[BEEF-vdW on rev-vdW-DF2 geometries] unpassivated (10-10) face of wurtzite ZnO, ordered monolayer of the phosphonic acid C11H26NO3P (R-PO(OH)2 → RPO3H* + H*, R = 11-aminoundecyl, H* on a surface anion), 2-molecule cell, 3.98 molecules/nm² (remark: not checked against measurements; a proton has passed between the heads, so the equation gives their average form): monolayer formation energy per molecule from the uncoated substrate and the vapor (negative values favorable) = -3.27 eV
[r2SCAN+rVV10 on rev-vdW-DF2 geometries] pristine (0001) facet of Ti, ordered monolayer of the carboxylic acid C7H6O2 (R-COOH → RCOO* + ½ H2, R = phenyl), 1-molecule cell, 3.37 molecules/nm² (remark: not checked against measurements; r2SCAN+rVV10's magnetism here may be an artefact; a carboxylate has bent over, and binds through its carbon too; without spin, though the layer may be magnetic): monolayer formation energy per molecule from the uncoated substrate and the vapor (negative values favorable) = -5.75 eV
[BEEF-vdW on rev-vdW-DF2 geometries] bare Ni(111), ordered monolayer of the carboxylic acid C13H23F3O2 (R-COOH → RCOO* + ½ H2, R = 12,12,12-trifluorododecyl), 3.21 molecules per nm², 1 per cell (remark: not checked against measurements): monolayer formation energy per molecule from the uncoated substrate and the vapor (negative values favorable) = -1.43 eV, φ (uncoated substrate) = 5.28 eV
[rev-vdW-DF2] pristine (111) facet of Al, ordered monolayer of the carboxylic acid C5H10O2 (R-COOH → RCOO* + ½ H2, R = butyl), 2-molecule cell, 4.15 molecules/nm² (remark: not checked against measurements; a thicker slab binds a little more weakly): monolayer formation energy per molecule from the uncoated substrate and the vapor (negative values favorable) = -2.03 eV, reaction energy per unit area relative to the uncoated surface and gas-phase molecules (negative = favorable) = -8.4 eV/nm²
[r2SCAN+rVV10 on rev-vdW-DF2 geometries] bare hexagonal La2O3(0001), ordered monolayer of the thiol C8H18S (R-SH → RS* + H*, R = octyl, H* on a surface anion), 2-molecule cell, 4.99 molecules/nm² (remark: not checked against measurements; includes a rearrangement of the surface): monolayer formation energy per molecule from the uncoated substrate and the vapor (negative values favorable) = -1.67 eV